DFT results

crystal	functional	shortest niobium-niobium distance [angstrom]
bcc Nb Σ3[1-10](11-1)/(-1-15) ATGB	r²SCAN	2.55